DFT results

Within HSE06 hybrid DFT, a Co dopant on a Si site in 3C-silicon carbide (3C polytype, charge -1, spin 2, about D2d symmetry, nucleus: Co with 4 C at 1.99 Å, part of the defect and with the most spin) (remark: transition-metal guests' couplings missed their lab check; the orbital term is left out, and may be large) is found to have a ⁵⁹Co Fermi contact coupling constant of -91.7 MHz and an axial hyperfine interaction constant b for Co-59 (A∥ = a + 2b) of 40.9 MHz.